As measured, CdTe (zincblende, F-43m) has a hole mass of 0.63 m_e (300 K).
Task: estimate the r2SCAN+rVV10 result for CdTe (#62).
Answer: electron density of states mass 0.46 m_e, effective density of conduction states at 300 K 7.8e+18 per cm³, distance to the next conduction band 0.46 eV, hole mass 0.42 m_e, hole density of states mass 0.61 m_e and effective density of valence states at 300 K 1.2e+19 per cm³

Q: What does DFT (r2SCAN) give for inverse perovskite LiSrH3 (Pm-3m)?
A: The electron density of states mass is 0.87 m_e, the effective density of conduction states at 300 K is 2e+19 per cm³, the distance to the next conduction band is 2.84 eV, the hole mass is 0.38 m_e, the hole density of states mass is 0.81 m_e and the effective density of valence states at 300 K is 1.8e+19 per cm³.

Q: What does DFT (r2SCAN) give for TaAlCa2O6 (#87)?
A: The electron density of states mass is 2.8 m_e, the effective density of conduction states at 300 K is 1.2e+20 per cm³, the distance to the next conduction band is 0.00 eV, the hole mass is 2.0 m_e, the hole density of states mass is 7.5 m_e and the effective density of valence states at 300 K is 5.2e+20 per cm³.

Task: estimate the DFT (r2SCAN) result for Ag2PbAlF8 (P-1).
Answer: electron density of states mass 5.5 m_e, effective density of conduction states at 300 K 3.3e+20 per cm³, distance to the next conduction band of its spin 2.93 eV, distance to the conduction bottom of the other spin 2.92 eV, hole mass 4.4 m_e and hole density of states mass 3.9 m_e

Q: What does r2SCAN+rVV10 give for Cd3PCl3 (#164)?
A: The electron density of states mass is 0.28 m_e, the effective density of conduction states at 300 K is 3.7e+18 per cm³, the distance to the next conduction band is 1.34 eV, the hole mass is 22 m_e, the hole density of states mass is 21 m_e and the effective density of valence states at 300 K is 2.5e+21 per cm³.

Task: estimate the DFT (r2SCAN) result for Cd2K3CsH8 (#164).
Answer: electron density of states mass 0.94 m_e, effective density of conduction states at 300 K 2.3e+19 per cm³, distance to the next conduction band 1.52 eV, hole mass 3.6 m_e, hole density of states mass 9.6 m_e and effective density of valence states at 300 K 7.5e+20 per cm³

Q: What does r2SCAN+rVV10 give for KGeAs (#186)?
A: The electron density of states mass is 0.12 m_e, the effective density of conduction states at 300 K is 1e+18 per cm³, the distance to the next conduction band is 0.47 eV, the hole mass is 0.37 m_e, the hole density of states mass is 1.2 m_e and the effective density of valence states at 300 K is 3.2e+19 per cm³.

Q: What does DFT (r2SCAN) give for InNaK2H6 (#225)?
A: The electron density of states mass is 0.36 m_e, the effective density of conduction states at 300 K is 5.4e+18 per cm³, the distance to the next conduction band is 3.69 eV, the hole mass is 0.83 m_e, the hole density of states mass is 1.9 m_e and the effective density of valence states at 300 K is 6.6e+19 per cm³.

Task: estimate the DFT (r2SCAN) result for Bi4Rh4Nb3Li (#121).
Answer: electron density of states mass 0.57 m_e, effective density of conduction states at 300 K 1.1e+19 per cm³, distance to the next conduction band 0.01 eV, hole mass 0.79 m_e, hole density of states mass 2.2 m_e and effective density of valence states at 300 K 8.4e+19 per cm³

Q: What does r2SCAN+U+rVV10 give for Zn2CoBr6 (Ibam)?
A: The electron density of states mass is 23 m_e, the effective density of conduction states at 300 K is 2.7e+21 per cm³, the distance to the next conduction band of its spin is 0.00 eV, the hole mass is 5.9 m_e, the hole density of states mass is 12 m_e and the effective density of valence states at 300 K is 1e+21 per cm³.

Q: What does DFT (r2SCAN) give for Ca2B2O5 (#2)?
A: The electron density of states mass is 0.55 m_e, the effective density of conduction states at 300 K is 1e+19 per cm³, the distance to the next conduction band is 0.75 eV, the hole mass is 4.3 m_e, the hole density of states mass is 11 m_e and the effective density of valence states at 300 K is 8.7e+20 per cm³.

Q: What does DFT (r2SCAN) give for SrTlF5 (#15)?
A: The electron density of states mass is 0.76 m_e, the effective density of conduction states at 300 K is 1.7e+19 per cm³, the distance to the next conduction band is 1.46 eV, the hole mass is 1.8 m_e, the hole density of states mass is 6.3 m_e and the effective density of valence states at 300 K is 4e+20 per cm³.

Task: estimate the r2SCAN+rVV10 result for Li2CsTeCl (#107).
Answer: electron density of states mass 0.47 m_e, effective density of conduction states at 300 K 8.2e+18 per cm³, distance to the next conduction band 0.54 eV, hole mass 1.2 m_e, hole density of states mass 7.1 m_e and effective density of valence states at 300 K 4.8e+20 per cm³

Task: estimate the r2SCAN+rVV10 result for Li2RbTeI (#107).
Answer: electron density of states mass 0.35 m_e, effective density of conduction states at 300 K 5.2e+18 per cm³, distance to the next conduction band 0.88 eV, hole mass 1.2 m_e, hole density of states mass 6.5 m_e and effective density of valence states at 300 K 4.2e+20 per cm³

Q: What does DFT (r2SCAN) give for Y2Ge2O7 (P-1)?
A: The electron density of states mass is 0.48 m_e, the effective density of conduction states at 300 K is 8.3e+18 per cm³, the distance to the next conduction band is 1.11 eV, the hole mass is 15 m_e, the hole density of states mass is 11 m_e and the effective density of valence states at 300 K is 8.7e+20 per cm³.

Q: What does DFT (r2SCAN) give for Li2Al2Si3O10·2H2O (Fdd2)?
A: The electron density of states mass is 0.54 m_e, the effective density of conduction states at 300 K is 9.9e+18 per cm³, the distance to the next conduction band is 1.63 eV, the hole mass is 5.3 m_e, the hole density of states mass is 11 m_e and the effective density of valence states at 300 K is 9.4e+20 per cm³.